Computed values

formula & space group & system & functional & result & observed \\
\hline
CuZnTe2 & P3m1 & - & DFT (PBEsol) & volume 25.9 Å³/atom & - \\
In$_{7}$Te$_{10}$ & R32 & - & r2SCAN meta-GGA & calculated widest gap near the Fermi level 1.364 eV; calculated gap between filled and empty levels 1.364 eV & - \\
La$_{6}$CO$_{5}$ & C2/m & neutral $\mathrm{V_{O}}$ defect (site 3 of 3), 36-atom cell & r2SCAN meta-GGA & mean outward shift of the defect site's first shell of neighbours 0.063 Å; largest shift of a host atom 0.073 Å & - \\
Re3Cl8F & Cm & far pair & r2SCAN+rVV10 & lattice constant a 14.59 Å; lattice constant b 10.06 Å; lattice constant c 9.073 Å; shortest distance between the two F atoms 4.766 Å & - \\
LaY2Ga6 & P-31m & Al substituting for Ga, 1 in 18 & DFT-LDA & density of states within about 0.4 eV of the Fermi level 0.458 states/eV per atom & - \\
Zn$_{2}$Ni$_{3}$Ti & P$\bar{3}$m1 & - & r2SCAN meta-GGA & lattice constant a 4.091 Å; lattice constant c 9.982 Å & - \\
cadmoselite (CdSe) & - & $\mathrm{Te_{Cd}}$ defect, 1 in 18 & sX-LDA & calculated widest gap near the Fermi level 0.778 eV; calculated gap between filled and empty levels 0.778 eV & undoped CdSe (P63mc): band gap = 1.7 eV (300 K) \\
ZnHgCd$_{4}$S$_{6}$ & P3m1 & - & WC & calculated widest gap near the Fermi level 0.582 eV; calculated gap between filled and empty levels 0.582 eV & - \\
ZrMo2O8 & C2/m & - & AK13 & calculated widest gap near the Fermi level 3.306 eV; calculated gap between filled and empty levels 3.306 eV & - \\
HfCoNiIn & F-43m & Fe substituting for Ni, 1 in 8 & r2SCAN meta-GGA & density of states within about 0.4 eV of the Fermi level 0.347 states/eV per atom; spin polarisation near the Fermi level 30.69 %; net spin moment of the cell 14.03 μB; largest spin moment on one atom 1.576 μB & - \\
Zr2Rh2SbAs & P-4m2 & - & DFT (PBEsol) & volume 19.4 Å³/atom & - \\
SnZr$_{2}$ (101) & I4/mcm & 8.7 Å film & HISS & calculated band gap 0.00 eV & - \\
InPd$_{3}$ & Pm$\bar{3}$m & $\mathrm{Sb_{Pd}}$ defect, 1 in 24 & DFT-LDA & density of states within about 0.4 eV of the Fermi level 0.464 states/eV per atom & - \\
Rh2Co3 & P-6m2 & Ru substituting for Rh (next to 6 Co and 6 Rh), 25% Ru & r2SCAN meta-GGA & density of states within about 0.4 eV of the Fermi level 1.075 states/eV per atom; spin polarisation near the Fermi level -26.47 %; net spin moment of the cell 11.57 μB; largest spin moment on one atom 2.057 μB & - \\
H3CdSI3 & P1 & sheet, 2 layers & HISS & calculated smallest direct gap 3.427 eV; hole mass (harmonic mean over directions) 1.312 m_e & - \\
In$_{12}$AgMg$_{3}$ & P4/mmm & - & TM & density of states within about 0.4 eV of the Fermi level 0.393 states/eV per atom & - \\